Computed values

* orthorhombic CaMgAg (Cmcm): DFT (r2SCAN) imaginary part of the interband dielectric function at 3 eV 3.1, imaginary part of the interband dielectric function at 5 eV 2.7